Relaxed structures from a DFT study of the reaction O-Ti(C5H5)(NMe2)2* + NH3 → O-Ti(C5H5)(NH2)(NMe2)* + HNMe2 (co-reactant's ligand exchange; following O-H* + TiCp(NMe2)3 → O-Ti(C5H5)(NMe2)2* + HNMe2; the grafted Ti is bonded to one O of the surface) on α-cristobalite SiO2(101) with 4.9 single silanols per nm²

They can include metastable forms, forms that only their symmetry keeps from distorting, and reference structures, such as a clean host or a free molecule. Many lattices were held, and may come from another functional. Learned potentials proposed many of the starting structures, and made any amorphous part.

A slab (7 C, 28 H, 2 N, 64 O, 32 Si and 1 Ti atoms), relaxed in r2SCAN+rVV10 with the first 40 atoms held:
134
Lattice="12.8567 0 0 -2.0524 12.6918 0 0 0 27.5" pbc="T T F"
H 7.08 2.814 6
H 3.353 5.987 6
H -0.375 9.16 6
H 8.755 12.333 6
H 1.73 0.184 6.474
H 10.859 3.357 6.474
H 7.132 6.53 6.474
H 3.405 9.703 6.474
O 5.86 1.102 7.332
O 2.133 4.275 7.332
O 11.262 7.448 7.332
O 7.535 10.621 7.332
Si 6.589 2.542 7.355
Si 2.862 5.715 7.355
Si -0.866 8.888 7.355
Si 8.264 12.061 7.355
Si 2.254 0.294 7.843
O 9.266 0.518 7.774
Si 11.383 3.467 7.843
O 5.539 3.691 7.774
Si 7.656 6.64 7.843
O 1.812 6.864 7.774
Si 3.929 9.813 7.843
O 10.942 10.037 7.774
O 0 2.816 7.898
O 9.129 5.989 7.898
O 5.402 9.162 7.898
O 1.675 12.335 7.898
Si 5.232 0.017 8.345
O 2.383 1.84 8.29
Si 1.505 3.19 8.345
O 11.512 5.013 8.29
Si 10.634 6.363 8.345
O 7.785 8.186 8.29
Si 6.907 9.536 8.345
O 4.058 11.358 8.29
O 7.806 2.577 8.414
O 4.078 5.75 8.414
O 0.351 8.923 8.414
O 9.48 12.096 8.414
Si 1.647 8.064 8.845
Si 10.78 11.24 8.848
Si 9.108 1.718 8.857
O 10.409 2.677 8.866
Si 5.375 4.892 8.863
O 6.682 5.844 8.867
O 2.954 9.016 8.869
O -0.772 12.193 8.867
O 5.232 0.658 9.838
O 1.521 3.877 9.793
O 10.648 6.998 9.83
O 6.986 10.141 9.833
O 1.4 7.477 10.329
O 10.576 10.673 10.347
O 8.947 1.139 10.36
O 5.172 4.347 10.376
O 0.158 2.142 11.211
Si 0.889 3.59 11.237
O 1.81 11.63 11.233
Si 4.626 0.368 11.31
O 9.242 5.327 11.286
Si 10.014 6.752 11.291
O 5.525 8.48 11.27
Si 6.332 9.885 11.278
O -0.173 4.747 11.607
O 5.322 11.11 11.558
O 9.002 7.955 11.655
O 3.593 1.528 11.762
Si 1.944 7.638 11.84
Si 9.435 1.339 11.895
Si 5.659 4.514 11.918
Si -1.75 10.866 11.862
O 3.419 7.009 11.969
O -0.288 10.206 12.041
O 10.927 0.763 12.139
O 7.141 3.904 12.1
O 9.515 2.902 12.287
O 2.095 3.66 12.296
O 2.076 9.193 12.27
Si 1.255 10.584 12.339
O -1.606 12.426 12.266
O 5.819 0.343 12.408
Si 12.481 1.125 12.362
Si 8.678 4.28 12.395
O 5.762 6.066 12.369
O 11.201 6.778 12.393
Si 4.924 7.447 12.373
O 7.471 9.902 12.425
Si 5.102 12.183 12.746
O 8.408 0.517 12.842
Si 3.33 2.745 12.812
Si -0.365 5.878 12.752
O 0.932 6.85 12.833
Si 8.822 9.09 12.805
O 10.077 10.11 12.849
O 4.65 3.684 12.876
O -0.12 1.828 13.817
O 1.471 11.263 13.787
O 8.817 4.93 13.879
O 5.026 8.109 13.853
H 5.002 9.073 13.936
H 0.819 1.996 14.029
O 4.945 11.309 14.108
H 9.715 5.089 14.199
O -0.695 5.169 14.18
O 2.805 2.256 14.251
H -0.419 4.25 14.283
O 8.737 8.449 14.289
H 8.115 7.727 14.422
H 4.879 0.867 14.734
H 1.453 8.366 14.711
H 2.82 1.394 14.777
H 4.234 11.495 14.755
H -0.928 9.467 15.261
H 6.447 0.931 15.534
H 1.372 0.08 15.573
C 1.208 8.926 15.601
Ti 1.46 11.3 15.616
C 5.378 0.738 15.694
N 2.348 0.182 15.85
C -0.049 9.504 15.895
N 3.122 12.074 16.223
H 4.996 1.501 16.387
C 2.095 9.252 16.646
H 3.139 8.971 16.689
H 2.341 0.639 16.759
H 5.076 11.966 17.002
C 0.057 10.167 17.142
C 4.035 11.835 17.328
C 1.381 10.019 17.606
H -0.732 10.716 17.636
H 3.929 10.827 17.724
H 3.858 12.55 18.146
H 1.782 10.434 18.52
